Formula & System & Theory & Remark & Segregation energy at the preferred site with respect to the substitutional position in bulk Mo (negative = exothermic) [eV] \\
\hline
interfacial Re at coincident Mo(110)/Ti(0001) & one solute atom per 1.05 nm², matched at 15:14 surface cells, rotated by 0.4°, Ti strained by 1.4% and -0.6% & PBEsol & not checked against measurements; an idealized interface, with no sites tried inside the Ti; the partner has distorted; a lower, rearranged form isn't counted; may depend strongly on the coverage & -1.70 \\